According to harmonic transition-state theory on RPBE//rev-vdW-DF2, the reaction cyclo[CH(Si)CHCHCHCH]* → (Cp)* + Si* on Si/Ti-terminated C54-TiSi2(131) (axes a < b < c) (remark: the saddle is mainly another motion than the bond's breaking) has a log10 of the forward rate constant in s⁻¹ (200 °C) of 10.0, a log10 of the forward rate constant in s⁻¹ (300 °C) of 10.4, a log10 of the forward rate constant in s⁻¹ (400 °C) of 10.6 and a log10 of the backward rate constant in s⁻¹ (300 °C, per site at unit coverages) of 2.4.
According to DD-r2SCAN + one-dimensional multiphonon theory with HSE06 coupling, interstitial Ti in beta-Si3N4 (P63/m) (net spin 2 μB at charge 0 and 1 μB at charge -1, in a metastable form at charge -1) (remark: one charge is never the lowest (negative U); such values missed their lab check badly, and real capture can be far faster) has a direct multiphonon capture cross-section at 300 K (electron capture at charge 0) of 1.3e-16 cm².
According to transition-state theory on ωB97M-V//r2SCAN+rVV10, the reaction Si-H* + Ge2H6 → Si-GeH2(GeH3)* + H2 on dimerized Si(100)-(2×1) surface saturated with one H atom per dimer atom (in-plane cell area 1.18 nm², pressure of the gas 10 Pa) (remark: r2SCAN+rVV10 missed its lab check on sticking probabilities; with estimated vibrations) has a log10 of the rate constant of the reaction from the adsorbed state in s⁻¹ (250 °C) of -14.1.
At the rev-vdW-DF2 level, the reaction Ru(dmpd)* + O* → Ru* + CH3C(CH2)CHC(CH2)(CH3)O* on Ru(10-15) (dmpd: 2,4-dimethylpentadienyl) (remark: this method puts whole depositions too far uphill) shows a reaction energy (each species adsorbed separately) of 1.58 eV.
At the PBE0-D3(BJ)//ωB97X-D3(BJ) level, gaseous MgCl(NCO) (name: chloro(isocyanato)magnesium) (remark: not checked against measurements) shows a vertical ionization energy of 10.52 eV, an adiabatic ionization energy of 10.44 eV, a vertical electron affinity of 0.59 eV, an adiabatic electron affinity of 1.26 eV and an anion vertical detachment energy of 2.07 eV.
At the transition-state theory on HSE06-D3(BJ)//r2SCAN+rVV10 with a ωB97M-V cluster correction level, the etch step (*O)2(*S)SiF + HF(g) + H2O(g) → (*O)2SiF2 + *SH + H2O(g) (HF breaking the Si-S back bond, with H2O as the proton's relay; S in place of one of the site's O neighbours) on hydroxylated α-cristobalite SiO2(101) (4.9 OH/nm², single silanols) (computational cell spanning 1.63 nm² in the surface plane) (remark: r2SCAN+rVV10 missed its lab check on barriers; the products lie above the transition state) shows a log10 of the rate constant of crossing the barrier in s⁻¹ (from the adsorbed state, 25 °C) of -5.8, a log10 of the rate constant of crossing the barrier in s⁻¹ (from the adsorbed state, 250 °C) of 1.8 and a log10 of the rate constant of crossing the barrier in s⁻¹ (from the adsorbed state, 600 °C) of 5.9.
According to LC-ωPBE-D3(BJ)/SMD//B3LYP-D4, H3PO4-induced splitting of Ge(OH)3-OGeH3 (GeO2 model cluster) at its Ge–O bond under aqueous conditions (3 additional explicit water molecules, 1 M etchant, associative mechanism) (remark: this method missed its lab check) has a Gibbs energy barrier at 25 °C (largest rise from the reactants or any minimum reached first) of 39.8 kJ/mol and a log10 of the Eyring rate per bond in s⁻¹ (25 °C, 1 mol/L of etchant) of 5.8.
According to scalar-relativistic r2SCAN, the Sr–Sn pair (neutral atoms, isolated) (lowest-lying state found, taken as positive with the positive pole at Sn) has a dipole moment (0.3 Å apart) of -1.75 D, a dipole moment (0.35 Å apart) of -3.40 D, a dipole moment (0.4 Å apart) of -0.77 D, a dipole moment (0.45 Å apart) of 0.21 D, a dipole moment (0.5 Å apart) of -1.87 D and a dipole moment (0.6 Å apart) of -3.83 D.
According to DD-RSH-CAM, Zr on Al's site in wurtzite AlN (P63mc) has a distance from the Zr atom to its nearest neighbour, N (charge +1) of 2.02 Å, a displacement of the Zr atom from the lattice site (charge +1) of 0.07 Å, a distance from the Zr atom to its nearest neighbour, N (charge 0) of 2.04 Å, a displacement of the Zr atom from the lattice site (charge 0) of 0.23 Å, a distance from the Zr atom to its nearest neighbour, N (charge -1) of 2.14 Å and a displacement of the Zr atom from the lattice site (charge -1) of 0.35 Å.
According to ωB97M-V//r2SCAN+rVV10 with a CCSD(T) cluster correction, the reaction C2H4(g) → C2H4* (addition to dangling bonds; one C atom bonds to each site) at the two atoms of one dimer (bare Ge and bare Ge) on Cl/Si(001)-(2×1), Cl-covered everywhere but the reaction site (cell cross-section 2.36 nm² parallel to the surface) (remark: r2SCAN+rVV10 missed its lab check on barriers) has an activation barrier (from the adsorbed state) of 0.40 eV, a transition-state energy (relative to the separated reactants) of -0.57 eV and a reverse barrier of 1.18 eV.
According to r2SCAN-D4//ωB97X-D3(BJ), gaseous OsH (name: osmium monohydride) (remark: not checked against measurements) has a vertical ionization energy of 8.16 eV, an adiabatic ionization energy of 8.16 eV and a vertical electron affinity of 1.00 eV.
At the DFT-r2SCAN level, one added water molecule (whole or as two hydroxyls) in amorphous In-Ga-Zn oxide (In:Ga:Zn = 3:1:2) (remark: a learned potential made the glass; not checked against measurements, and a related check on crystals missed) shows a standard deviation over sites beside voids of the energy as two hydroxyls less that as the whole molecule of 0.46 eV.
At the transition-state theory on r2SCAN+rVV10 level, the reaction [C2H5O]* + Mo(CO)6 → [C2H5O]Mo(CO)5* + CO at a full inhibitor layer of ethanol (bound by EtOH → C2H5O* + ½ H2; 5.9 per nm²) on Mo(110) (clean surface) (in-plane cell area 1.54 nm², pressure of the gas 10 Pa) (remark: not checked against measurements; from a constrained structure, not a true saddle; the top may be a constrained point on the way into the layer; with estimated vibrations) shows a Arrhenius activation energy of the reaction from the adsorbed state (250 °C) of 1.59 eV, a log10 of the prefactor of the reaction from the adsorbed state in s⁻¹ (250 °C) of 9.4, a log10 of the rate constant of the reaction from the adsorbed state in s⁻¹ (250 °C) of -6.0, a log10 of the reverse rate constant in s⁻¹ (250 °C) of -10.5 and a log10 of the reaction probability per collision (250 °C) of -19.8.
At the B2GP-PLYP-D3(BJ)//ωB97X-D3(BJ) level, the gas-phase dissociative ionization e⁻ + CoCl2(SMe2) → CoCl(SMe2)⁺ + Cl + 2 e⁻ (remark: not checked against measurements) shows a thermochemical threshold energy at 0 K of 10.83 eV.
According to LAK on r2SCAN geometries, an O atom (bonded to 2 In and 2 Zn; 3.13 Å from the defect) at an O vacancy holding one H (charge +1; as H on metal; the missing O was bonded to 2 In and 2 Zn; nearest metals Zn at 1.9 Å, In at 2.0 Å, In at 2.4 Å, Zn at 2.5 Å and Zn at 3.8 Å) in amorphous-phase InGaZnO4 (remark: such values missed their lab check; a learned potential made the glass) has a quadrupole coupling C_Q of ¹⁷O of -3.15 MHz.
At the rev-vdW-DF2//r2SCAN+rVV10 level, the reaction AsH3 → AsH2* + H* (with the H going to the surface's O) on a-Al2O3 with a surface OH coverage of 7.2 per nm² (cell footprint 1.11 nm²) (remark: not checked against measurements; one patch of a glass that a learned potential made; the slab has a lower form) shows a reaction energy (from the separated reactants to the adsorbed products, with the surface annealed) of -0.01 eV.
According to ωB97M-V//ωB97X-D3(BJ), gaseous PH(SiH3) (name: hydrido(silyl)phosphorus) (remark: not checked against measurements) has a vertical ionization energy of 9.27 eV, an adiabatic ionization energy (the cation is rearranged) of 7.64 eV, a vertical electron affinity of 1.68 eV, an adiabatic electron affinity of 1.85 eV and an anion vertical detachment energy of 1.98 eV.
According to BEEF-vdW on rescaled rev-vdW-DF2 geometries, a layer of atomic O on the Si-terminated TaSi2(10-12) surface (4.9 O/nm²) (remark: the same calculation in rev-vdW-DF2 missed its lab check on pure metals) has a mean adsorption energy per O atom (O taken from gaseous H2O minus H2, negative if exothermic) of -1.35 eV.
According to B2GP-PLYP-D3(BJ)//ωB97X-D3(BJ), F⁺ fragment ion production via e⁻ + RhFCl → RhCl + F⁺ + 2e⁻ in the gas phase (remark: not checked against measurements) has a thermochemical threshold energy at 0 K of 21.27 eV.
According to ωB97X-D3(BJ), the ligand-exchange pathway from WOCl4 + AlH(CH3)2 to WH(O)Cl3 + Al(CH3)2Cl in the gas phase has a W-Cl distance (reacting bond in the first reactant) of 2.28 Å, a W-Cl Mayer bond order (reacting bond in the first reactant) of 1.10, a Hirshfeld charge on the W in the first reactant of 0.69 e, a Al-H distance (reacting bond in the second reactant) of 1.59 Å, a Al-H Mayer bond order (reacting bond in the second reactant) of 0.94 and a Hirshfeld charge on the Al in the second reactant of 0.55 e.
According to DFT-r2SCAN, the single Shockley stacking fault (1SSF) (3,1) on the (0001) plane of silicon carbide (P63mc) (polytype 4H (Ramsdell), Zhdanov stacking sequence running towards the Si face) has an expansion normal to the fault of 0.001 Å and a step in an electron's potential energy across the fault (going towards the cation face) of -0.002 eV.
According to DFT (LDA), monoclinic P21/c HfO2 with 9.38% cation-site Ba doping and 4.69% of O sites vacant for charge compensation (0 GPa, Hf29Ba3O61 quasirandom supercell, single configuration) (remark: not checked against measurements; a more distorted form of the stress-free polar phase is lower) has an energy relative to the polar Pca21 phase of -44.6 meV per formula unit.
According to optB88-vdW//r2SCAN+rVV10, HfCl4 adsorbed on a full inhibitor layer of trimethoxy(propyl)silane (bound by Si(nPr)(OMe)3 → SiC5H13O2* + CH2O* + ½ H2; 2.0 per nm²), less one molecule per cell, on bare W(110) (1.48 nm² cell) (remark: not checked against measurements; the reference layer relaxed to a lower form) has a molecular adsorption energy (negative if bound) of -2.39 eV.
At the a collision-limit estimate on CCSD(T)//PBE0-D3(BJ) level, the gas-phase reaction RuCl → Ru + Cl (remark: not checked against measurements; spin-orbit coupling is treated only roughly; the program warned about an electronic state) shows a log10 of an upper bound on the high-pressure rate constant in s⁻¹ (200 °C) of -21.7, a log10 of an upper bound on the high-pressure rate constant in s⁻¹ (300 °C) of -15.3 and a log10 of an upper bound on the high-pressure rate constant in s⁻¹ (400 °C) of -10.8.